Within PBEsol, BaSrSi4 (Immm) is found to have a bulk modulus of 54 GPa.
In4SnGeS2 (I-4, #82) was studied in PET-OMAD-S+D3(BJ) (machine-learned potential), where its bulk modulus equals 49 GPa.